According to r2SCAN, MgSr3Ge2O8 (C2/c) has a F_vib(50 K) of 61 meV atom⁻¹, a F_vib(100 K) of 59 meV atom⁻¹, a F_vib(200 K) of 47 meV atom⁻¹, a F_vib(298 K) of 27 meV atom⁻¹, a F_vib(600 K) of -71 meV atom⁻¹ and a F_vib(1000 K) of -257 meV atom⁻¹. According to HSE06 + SOC, electrons as charge carriers in Ba2SiP2 (P2_1/c) has a max. power factor/τ (T = 300 K) of 6.1 ×10¹⁰ W/(m K² s), a max. power factor/τ (T = 600 K) of 17 ×10¹⁰ W/(m K² s) and a max. power factor/τ (T = 900 K) of 28 ×10¹⁰ W/(m K² s). At the r2SCAN level, pyrochlore Cd2Sb2O7 (absolute temperature 300 K) shows a third-order anharmonic force in classically sampled thermal configurations as a percent of the harmonic force of 14, a percentage contribution of four-phonon processes to the scattering of heat-carrying phonons of 14 and a coherences' conductivity κC as a percentage of total lattice thermal conductivity of 8. At the r2SCAN level, TaLiO2 (P6_3/mmc) (absolute temperature 600 K) shows a lattice thermal conductivity κL of 11 W/(m·K), a κL (isotopically pure) of 11 W/(m·K), a polycrystalline lattice thermal conductivity (100 nm grain size) of 9.0 W/(m·K), a phonon thermal diffusivity of 2.7 mm²/s, a CV of 4.05 MJ/(m³ K) and an anharmonic phonon linewidth as a percentage of phonon frequency (weighted by heat capacity) of 4.7. At the r2SCAN and r2SCAN+rVV10 level, La3NSe3 (Pnma) shows a low-frequency dielectric constant of 19.4. At the r2SCAN level, Ru7Ta (P-6m2) shows a max. phonon frequency of 253 cm⁻¹, a mean vibrational frequency of 176 cm⁻¹, a Debye temperature ΘD based on the mean phonon frequency ⟨ω⟩ of 337 K, a width of the largest phonon bandgap of 0 cm⁻¹, a zero-point vibrational energy (ZPVE) of 32.7 meV atom⁻¹ and a constant-volume specific heat capacity at 298 K of 0.211 J g⁻¹ K⁻¹. At the r2SCAN+U and HSE06 level, VCa2O4 (I-42d) shows an ωLO,max of 804 cm⁻¹. At the r2SCAN level, Hf2Ru3Sb2 (R3m) (at 600 K) shows a phonon frequency below which 50% of the heat is carried of 72 cm⁻¹ and a phonon frequency below which 90% of the heat is carried of 161 cm⁻¹.